Compound, Symmetry, System, Theory, "Band gap of the bands used, in HSE06 with spin-orbit coupling [eV]"
LuCuZnAsP, P3m1, "temperature: 900, bands: hse06, carriers: electrons, doping: 19", r2SCAN's bands fitted to HSE06's (with spin-orbit coupling), 0.45
AgCu3O2, Ibam, "temperature: 900, bands: hse06, carriers: electrons, doping: 19", r2SCAN's bands fitted to HSE06's (with spin-orbit coupling), 1.61
MgCdSb2, P212121, "temperature: 300, bands: hse06, carriers: electrons, doping: 19", r2SCAN's bands fitted to HSE06's (with spin-orbit coupling), 0.79
CsYHf2Te6, Cmc21, "temperature: 900, bands: hse06, carriers: holes, doping: 19", r2SCAN's bands fitted to HSE06's (with spin-orbit coupling), 0.62
SnGeTe2, P2/m, -, r2SCAN's bands fitted to HSE06's (with spin-orbit coupling), 0.31
BaLaThCu3Sb4, Cc, "temperature: 300, bands: hse06, carriers: holes, doping: 19", r2SCAN's bands fitted to HSE06's (with spin-orbit coupling), 0.49
Ba3BiN, P63/mmc, -, r2SCAN's bands fitted to HSE06's (with spin-orbit coupling), 0.99
NaMo2O4, P-1, "temperature: 900, bands: hse06, carriers: electrons, doping: 19", r2SCAN's bands fitted to HSE06's (with spin-orbit coupling), 0.78
MgHg2S3, Imm2, -, r2SCAN's bands fitted to HSE06's (with spin-orbit coupling), 1.53
Cu4CdZnSn2S8, P-42m, -, r2SCAN's bands fitted to HSE06's (with spin-orbit coupling), 1.23
Se2S, C2, "temperature: 600, bands: hse06, carriers: electrons, doping: 19", r2SCAN's bands fitted to HSE06's (with spin-orbit coupling), 2.03
MgIn2SnO6, R3, "temperature: 300, bands: hse06, carriers: electrons, doping: 19", r2SCAN's bands fitted to HSE06's (with spin-orbit coupling), 3.48
SnGeS2, P21/m, "temperature: 600, bands: hse06, carriers: electrons, doping: 19", r2SCAN's bands fitted to HSE06's (with spin-orbit coupling), 1.13
2H-BaNiO3, -, "temperature: 600, bands: hse06, carriers: electrons, doping: 19", r2SCAN's bands fitted to HSE06's (with spin-orbit coupling), 3.19
Ge3SiTe6, R3, "temperature: 600, bands: hse06, carriers: electrons, doping: 19", r2SCAN's bands fitted to HSE06's (with spin-orbit coupling), 1.25
Cu3TaSe2S2, Cmm2, "temperature: 600, bands: hse06, carriers: holes, doping: 19", r2SCAN's bands fitted to HSE06's (with spin-orbit coupling), 2.57